Simulation summary

TiNb5Ru10B4 (P4/m) / r2SCAN / orbital-resolved DOS at EF for Ti 3d (eV⁻¹ per Ti atom): 0.17 / orbital-resolved DOS at EF for Nb 4d (eV⁻¹ per Nb atom): 0.41 / orbital-resolved DOS at EF for Ru 4d (eV⁻¹ per Ru atom): 0.20 / orbital-resolved DOS at EF for B 2p (eV⁻¹ per B atom): 0.063
Tl2SnBr6 (I4/m) / r2SCAN+rVV10 / NN Sn–Br separation: 2.61 angstrom / NN Tl–Br separation: 3.43 angstrom
AlU (Pmma) / r2SCAN / interband imaginary permittivity ε″ at 0.5 eV: 122 / interband imaginary permittivity ε″ at 0.75 eV: 74 / interband imaginary permittivity ε″ at 1 eV: 64 / interband imaginary permittivity ε″ at 1.25 eV: 50 / interband imaginary permittivity ε″ at 1.5 eV: 43 / interband imaginary permittivity ε″ at 2 eV: 39
Ni14VGe (P4/mmm) / r2SCAN / average Bader volume per V atom: 9.1 Å³ / average Bader volume per Ni atom: 10.8 Å³ / average Bader volume per Ge atom: 12.2 Å³